Formula; Space group; System; Theory; Remark; Result
CH₃CHCH₂* → CH₂CHCH₂* + H* on Ir(111); -; -; harmonic transition-state theory on rev-vdW-DF2; this method missed its lab check on barriers; "log10 of the forward rate constant in s⁻¹ (200 °C) 8.1; log10 of the forward rate constant in s⁻¹ (300 °C) 8.9; log10 of the forward rate constant in s⁻¹ (400 °C) 9.5; log10 of the backward rate constant in s⁻¹ (300 °C, per site at unit coverages) 4.6; log10 of the reaction probability per collision from the gas (300 °C) 0.0"
alpha-Al2O3; R-3c; Y on Al's site, net spin 1 μB at charge +1 and 0 μB at charge 0; HISS; -; "mass-weighted displacement ΔQ between the charge states (+1/0) 2.19 amu^½ Å; largest displacement of an atom between the charge states (+1/0) 0.22 Å"
H–Si(100)(2×1) with one Si–H bond per dimer atom; -; "C atom (in C3H9HfO3; bonded to 3 H and O; one of 3 alike) of the adsorbed product of the step Si-H* + Hf(OMe)4 → Si-Hf(OMe)3* + MeOH, surface coverage 0.85 nm⁻²"; HSE06 ΔSCF on r2SCAN+rVV10 geometries; "not checked against measurements; the product may have lower forms"; core-level C 1s binding-energy shift (relative to C bonded to 3 H and O in gaseous Hf(OMe)4) -0.40 eV
a-SiO₂ (4.1 OH/nm²); -; "reaction Ru(acac)2(CO)2 → Ru(acac)2(CO)* + CO (Ru(acac)2(CO)2 = bis(acetylacetonato)dicarbonylruthenium) at a full inhibitor layer of bis(dimethylamino)dimethylsilane (bound by SiMe2(NMe2)2 + H* → SiC4H12N* + C2H7N; 2.1 per nm²), less one molecule per cell,, 1.45 nm² surface unit cell"; ωB97M-V//r2SCAN+rVV10; "not checked against measurements; one patch of a glass that a learned potential made; the reference layer relaxed to a lower form; the slab has a lower form"; "reaction energy (from the separated reactants to the adsorbed products) -0.07 eV; reaction energy (from the separated reactants to the separated products) 0.19 eV"
AlHI₂ on the Al/Rh-terminated (110) surface of RhAl; -; -; detailed balance with unit sticking on r2SCAN+rVV10//rev-vdW-DF2; "the same calculation in rev-vdW-DF2 missed its lab check on binding energies; a bond is so stretched that an adsorbate may be little more than its pieces; some starts fell apart, so it may be short-lived"; "log10 of the desorption rate constant in s⁻¹ (200 °C) -19.0; log10 of the desorption rate constant in s⁻¹ (300 °C) -12.8; log10 of the desorption rate constant in s⁻¹ (400 °C) -8.4"
•As≡Ga3 center near the interface of HfO₂ on GaAs(110); -; 1.3 Å into the GaAs from interface 1, the upper (110) face of GaAs against HfO2, total charge 0, reaction: As• + H2 → As-H + H; HSE06; "one path at one site in one model; the released atom ends up bonded, not free; an end point may not be fully relaxed; not checked against measurements"; reverse barrier 0.11 eV
NiF2(110); -; reaction NiCl2* → Ni vacancy + NiCl2(g) at a top Ni atom (originally bonded to 5 F), 1.20 nm² cell; rev-vdW-DF2//r2SCAN+rVV10; "not checked against measurements; a state may be metastable; its electronic state is in doubt"; desorption energy of the etch product 3.30 eV
Si–O bond cleavage in Si(OH)F₂-OSiH₃ (a cluster model of SiO₂) by H₂F₃⁻ in aqueous solution; -; 3 additional explicit water molecules, 1 M etchant, associative mechanism; PBE0-D3(BJ)/SMD//B3LYP-D4; this method missed its lab check; "Gibbs energy barrier at 25 °C (largest rise from the reactants or any minimum reached first) 29.5 kJ/mol; log10 of the Eyring rate per bond in s⁻¹ (25 °C, 1 mol/L of etchant) 7.6"
4H-SiC; -; Mg at the Si position complexed with a H interstitial, 4H polytype, charge -1, on the Si site with 4 C at 1.88 to 1.89 Å, atom: C with 3 Si at 1.80 to 1.83 Å and 1 Mg at 2.00 Å, 2.0 Å from the defect; r2SCAN ΔSCF; such values missed their lab check; "core-level C 1s binding-energy shift (relative to the same site in the perfect crystal) -1.59 eV; core-level C 1s binding-energy shift (relative to the mean over C's sites in the perfect crystal) -1.61 eV; initial-state part of the C 1s shift (relative to the same site in the perfect crystal) -1.60 eV; final-state (screening) part of the C 1s shift (relative to the same site in the perfect crystal) 0.01 eV"
a-HfO₂ (6.7 OH/nm²); -; "surface Hf atom (bonded to 6 O and H; 3.3 Å below the adsorbate-free surface's top heavy atom) beside intact adsorbed SiHMe3, surface coverage 0.84 nm⁻²"; PBEsol ΔSCF on r2SCAN+rVV10 geometries; "its lab check passed, but had no case like this; one small patch, and a learned potential made the glass; less sure for a transition metal in a compound"; core-level Hf 4f7/2 binding-energy shift (relative to the substrate's own line) 0.19 eV
gas-phase dissociation BCl(NEtMe)⁺ → BCl⁺ + NEtMe; -; -; ωB97M-V//ωB97X-D3(BJ); not checked against measurements; dissociation energy at 0 K 7.34 eV
cubic rocksalt (B1) AlN with zinc and molybdenum substituting 12.5% and 4.17% of the cations, respectively; -; zero stress, one Al₄₀Zn₆Mo₂N₄₈ special quasirandom structure (SQS); r²SCAN; not checked against measurements; lattice constant a 4.098 Å